DFT results

Crystal & Symmetry & Method & Cell volume per atom [Å3/atom] \\
\hline
Ag2PbS3 (silver lead sulfide) & Cc, no. 9 & PET-OMat-S (machine-learned potential) & 26.0 \\
Fe2Co2Ni & R3m & EAM (force field) & 11.3 \\